First-principles data

Compound; System; Theory; Remark; Si 2p core-level shift relative to the mean binding energy inside defect-free Si [eV]
SiO2 on Si(001) (model 2); "Si atom (bonded to 3 Si at 2.28 to 2.35 Å; 0.0 Å from the defect's centre; 1.2 Å into the Si from the interface) at a Si dangling bond (backed by three Si, a centre of the Pb family) (charge -1; 1.2 Å into the Si from the interface) in a stack"; r2SCAN ΔSCF on HSE06 geometries; "atoms' shifts narrowly missed their lab check; one small model of the interface; the frozen core made Si's shifts 12% too large in test molecules"; -1.50